Formula	Case	Functional	Remark	O 1s chemical shift in binding energy, referenced to the average of all O sites in the defect-free film [eV]
amorphous InGaZnO4	O atom (neighbours Ga at 1.81 Å (which has 4 O), Zn at 1.96 Å (4 O), In at 2.00 Å (4 O); 2.56 Å from the defect) at an O vacancy (charge +2; the missing O was bonded to 2 In and 1 Zn; nearest metals In at 2.0 Å, In at 2.1 Å, Zn at 2.8 Å, Zn at 3.5 Å and Ga at 3.6 Å)	LAK ΔSCF on r²SCAN geometries	not checked against measurements; a learned potential made the glass; includes a lasting rearrangement of the glass; without the cell's charged background, about 0.2 eV higher per unit of positive charge	0.33